First-principles data

We ran PBEsol on an orthorhombic Pd3B(001) slab (Pnma) (t_film = 7.2 Å) and found that its E_surf is 1.7 J m-2.
We ran PBEsol on the (11-20) surface of HgPbSTe (R3m) (9.6 Å film) and found that its E_surf is 0.2 J m-2.
We ran r2SCAN on a trigonal NbTa2O6(10-10) slab (P-3m1) (t_film = 9.4 Å) and found that its E_surf is 0.7 J m-2.
We ran PBEsol on a wurtzite AlN(10-10) slab (t_film = 10.8 Å) (remark: doubtful: it includes the strain energy of another functional's geometry) and found that its E_surf is 2.3 J m-2.
When a rhombohedral HgInAlO4(11-20) slab (R3m) (t_film = 6.7 Å) is calculated with PBE, the E_surf is 0.5 J m-2.
We ran r2SCAN+rVV10 on the (110) surface of β-Y2Si2O7 (C2/m) (10.7 Å film) and found that its E_surf is 1.3 J m-2.
When the (100) surface of LaRh2As2 (P4/nmm) (6.5 Å film) is calculated with WC (remark: doubtful: it includes the strain energy of another functional's geometry), the E_surf is 1.3 J m-2.
When a tetragonal rutile VO2(001) slab (t_film = 5.7 Å) is calculated with PET-OMat-S (machine-learned potential), the E_surf is 1.2 J m-2.
We ran MACE-MPA-0 (machine-learned potential) on a monoclinic LaYO3(001) slab (C2/m) (t_film = 22.9 Å) and found that its E_surf is 0.7 J m-2.
We ran PBEsol on the (010) surface of Pb5SnSe6 (C2/m) (12.9 Å film) and found that its E_surf is 0.4 J m-2.
We ran PBE+D3(BJ) on the (11-20) surface of Ca2N (R-3m) (9.0 Å film) (remark: doubtful: it includes the strain energy of another functional's geometry) and found that its E_surf is 1.0 J m-2.
When the (010) surface of MnCoP (Pnma) (6.9 Å film) is calculated with WC (remark: doubtful: it includes the strain energy of another functional's geometry), the E_surf is 2.6 J m-2.
We ran PET-OMat-S (machine-learned potential) on an orthorhombic CuSn4(110) slab (Ccce) (t_film = 11.3 Å) and found that its E_surf is 0.4 J m-2.
When a rhombohedral TaNbCN(11-20) slab (R3m) (t_film = 9.4 Å) is calculated with PBE (remark: doubtful: it includes the strain energy of another functional's geometry), the E_surf is 2.8 J m-2.
We ran r2SCAN on a tetragonal AgFeAs(001) slab (P4/nmm) (t_film = 12.0 Å) (remark: doubtful: it includes the strain energy of another functional's geometry) and found that its E_surf is 0.8 J m-2.
When a monoclinic SiO2(010) slab (Cc) (t_film = 8.8 Å) is calculated with MACE-MPA-0 (machine-learned potential), the E_surf is 1.7 J m-2. In the lab, SiO2 (amorphous) shows a mean surface energy of 0.26 J/m² (296 K, total surface energy (enthalpy), heat of solution).
When an orthorhombic ordered Zr0.5Ti0.5Si2(110) slab (F222) (t_film = 8.5 Å) is calculated with r2SCAN (remark: doubtful: it includes the strain energy of another functional's geometry), the E_surf is 2.1 J m-2.
When a face-centered cubic Cu(001) slab (t_film = 9.1 Å) is calculated with EAM (force field), the E_surf is 1.3 J m-2. When Cu (Fm-3m) is measured, the mean surface energy is 1.78 J/m².
When a monoclinic Ru2GaP(100) slab (P21) (t_film = 4.8 Å) is calculated with PET-OMAD-S (machine-learned potential), the E_surf is 1.6 J m-2.
When a monoclinic Na2Be2O3(001) slab (P21/c) (t_film = 4.9 Å) is calculated with MACE-MPA-0+D3(BJ) (machine-learned potential), the E_surf is 1.0 J m-2.
We ran PBE+D3(BJ) on the (10-10) surface of wurtzite GaSb (P63mc) (11.2 Å film) (remark: doubtful: it includes the strain energy of another functional's geometry) and found that its E_surf is 0.6 J m-2.
When a cubic GeTe(100) slab (Fm-3m) (t_film = 6.0 Å) is calculated with PET-MAD-S 1.6 (machine-learned potential), the E_surf is 0.1 J m-2.
When a cubic CdTe(110) slab (t_film = 4.7 Å) is calculated with LAK (remark: doubtful: it includes the strain energy of another functional's geometry), the E_surf is 0.2 J m-2.
We ran PET-MAD-S 1.6 (machine-learned potential) on a trigonal ordered Ga0.5Al0.5P(11-20) slab (P3m1) (t_film = 7.7 Å) and found that its E_surf is 0.9 J m-2.
When an orthorhombic NbWO4(010) slab (Cmmm) (t_film = 7.0 Å) is calculated with PBEsol, the E_surf is 1.1 J m-2.
We ran r2SCAN on the (11-20) surface of Ba2Li2CS (P-6m2) (6.2 Å film) and found that its E_surf is 0.5 J m-2.
When a hexagonal LiC6(10-10) slab (P6/mmm) (t_film = 3.7 Å) is calculated with PBE+D3(BJ) (remark: doubtful: it includes the strain energy of another functional's geometry), the E_surf is 3.9 J m-2.
When the (110) surface of B2 ScRu (Pm-3m) (13.4 Å film) is calculated with PET-OMAD-S (machine-learned potential), the E_surf is 2.0 J m-2.
We ran optB86b-vdW on a tetragonal WGe2(101) slab (I4/mmm) (t_film = 9.3 Å) and found that its E_surf is 1.7 J m-2.
When a hcp Ru(0001) slab (t_film = 6.4 Å) is calculated with r2SCAN+SOC (remark: doubtful: it includes the strain energy of another functional's geometry), the E_surf is 2.7 J m-2.
We ran PBEsol on a tetragonal TiNbRu2(110) slab (P4/mmm) (t_film = 8.7 Å) (remark: doubtful: it includes the strain energy of another functional's geometry) and found that its E_surf is 2.6 J m-2.
We ran PBEsol on the (010) surface of MgZnO2 (Pmc21) (11.2 Å film) and found that its E_surf is 1.3 J m-2.